Computed values

Q: What does RPBE on r2SCAN geometries give for K interstitial in a-Ru<sub>50</sub>Zr<sub>50</sub> (relaxed from the largest voids, site-averaged) (remark: the same calculation in r2SCAN missed its lab check; a learned potential made the glass; single hops understate the barrier to diffusion)?
A: The lowest hopping barrier (single jump) is 1.07 eV.

Q: What does RPBE on r2SCAN geometries give for Zr interstitial in a-TaC (relaxed from the largest voids, site-averaged) (remark: the same calculation in r2SCAN missed its lab check; a learned potential made the glass; the glass settled further at some sites; single hops understate the barrier to diffusion)?
A: The lowest hopping barrier (single jump) is 2.46 eV.

Q: What does PBEsol on r2SCAN geometries give for Na interstitial in a-Ir<sub>45</sub>Ta<sub>55</sub> (relaxed from the largest voids, site-averaged) (remark: the same calculation in r2SCAN missed its lab check; a learned potential made the glass; single hops understate the barrier to diffusion)?
A: The lowest hopping barrier (single jump) is 1.49 eV.

Q: What does r2SCAN meta-GGA give for Sb interstitial in a-Ta<sub>50</sub>C<sub>25</sub>N<sub>25</sub> (relaxed from the largest voids, site-averaged) (remark: this method missed its lab check; a learned potential made the glass; other atoms move most in some hops; single hops understate the barrier to diffusion)?
A: The lowest hopping barrier (single jump) is 2.39 eV and the solution energy at the transition state of the lowest-barrier hop (bulk Sb reference) is 4.61 eV.

Q: What does PBEsol on r2SCAN geometries give for Re interstitial in a-Ir<sub>45</sub>Ta<sub>55</sub> (relaxed from the largest voids, site-averaged) (remark: the same calculation in r2SCAN missed its lab check; a learned potential made the glass; single hops understate the barrier to diffusion)?
A: The lowest hopping barrier (single jump) is 1.59 eV.

Q: What does r2SCAN meta-GGA give for Bi interstitial in a-Ru<sub>50</sub>Ta<sub>50</sub> (relaxed from the largest voids, site-averaged) (remark: this method missed its lab check; a learned potential made the glass; some hops don't start from their lowest state; single hops understate the barrier to diffusion)?
A: The lowest hopping barrier (single jump) is 1.04 eV.

Q: What does r2SCAN meta-GGA give for an extra Ga atom in amorphous Mo2C (relaxed from the largest voids, mean over sites) (remark: this method missed its lab check; a learned potential made the glass; single hops understate the barrier to diffusion)?
A: The lowest hopping barrier (single jump) is 1.45 eV and the solution energy at the transition state of the lowest-barrier hop (bulk Ga reference) is 2.67 eV.